First-principles data

[r²SCAN] ZrNiSi [Pnma], (210) facet, non-spin-polarized: work function φ = 4.25 eV